First-principles data

- strontium orthoplumbate (space group I4/mmm): r²SCAN direction-averaged hole mass m_h (harmonic mean) 0.658 m0
- PdAuZn (space group I4mm): PBEsol Θ_D (elastic) 212.6 K